1. non-crystalline In–Ga–Zn oxide with [In]:[Ga]:[Zn] = 5:1:6, O atom (bonded to 3 In and 1 Zn; 3.54 Å from the defect) at interstitial H (charge +1; as a hydroxyl; nearest metals Zn at 2.4 Å, In at 2.5 Å, In at 2.6 Å, In at 2.7 Å and In at 3.0 Å): r²SCAN (remark: not checked against measurements; a learned potential made the glass; the structure isn't a minimum in HSE06; without the cell's charged background, about 0.2 eV higher per unit of positive charge; with the core hole its sign may differ) initial-state O 1s core-level binding energy shift relative to the O average in the defect-free film -0.01 eV, initial-state chemical shift of the O 1s XPS binding energy from the same atom's defect-free value 0.24 eV
2. α-quartz GeO2 in P3121, complex formed by a substitutional C impurity at the O site and a vacancy on the O sublattice (C_{O}–V_{O}), minimum-energy geometry along the jump path: GGA-PBEsol (remark: a rival form or path lies close; not checked against measurements) V_rel (q = 0) -2.7 Å³
3. SiO2(101) (α-cristobalite, 4.9 single silanols/nm²), band of the bend of OH bonded to Hf and Si (mixed with the Si-O stretch of OH bonded to Si; one mode per cell) at the reacting site before the step O-Hf(OMe)3* → O-HfH(OMe)2* + H2C=O (earlier: Hf(OMe)4 monomer binds at O-H and loses OMe as MeOH), lateral cell size 1.6 nm²: rev-vdW-DF2 (remark: such values missed their lab check in r2SCAN+rVV10) vibrational frequency in the harmonic approximation 940 1/cm
4. OH adsorbed on bare ZrN(100), coverage 0.73 per nm², intact: r2SCAN+rVV10 (remark: this method missed its lab check; the program warned about an electronic state) adsorption energy (negative if bound) -4.66 eV
5. antiferrodistortive SrTiO3, substitutional Na impurity at the Sr site (Na_{Sr}), charge state -1: r²SCAN (remark: such values missed their lab check, which had only other elements) Ti 2p ΔBE (initial state, defective minus perfect crystal, 3-atom average at 3.3 Å from the defect center) 0.01 eV, Sr 3d ΔBE (initial state, defective minus perfect crystal, 2-atom average at 3.9 Å from the defect center) 0.05 eV, Sr 3d EB(defective) − EB(pristine) in the initial-state picture for an atom 4.0 Å from the defect centre 0.05 eV
6. tetragonal Al2SbAs in P-4m2, substitutional Pb impurity at the Al site (Pb_{Al}), ordered phase of the alloy: HSE (remark: this method missed its lab check on levels) FWHM at 300 K of the luminescence from hole capture by a centre of charge 0 0.28 eV
7. a shorted capacitor of polar (Pca21) Hf0.5Zr0.5O2 (001) between O-ended RuO2(100) electrodes, 8 cation planes thick, ordered alloy, rutile RuO2 strained to fit the film, abrupt single-domain model, polarization counted from cubic fluorite, with 1/2 O removed and 1/2 N added for each outermost cation at its top interface: TASK on r2SCAN+rVV10 geometries (remark: not checked against measurements; an electrode reconstructed; sensitive to spin; such voltages were far off in lab checks, mostly with the wrong sign) V_built-in (top-electrode minus bottom-electrode electron barrier, zero electric displacement) -0.86 V
8. isolated Pd adatom on the clean (010) surface of NiSi (space group Pnma, shortest axis b): r2SCAN+rVV10 (remark: this method missed its lab check on barriers; a lower route may have been missed; probably depends on the cell's size; the thin slab distorts; the surface is metastable, as it has a lower form) surface migration energy by the hopping mechanism, easiest direction 0.578 eV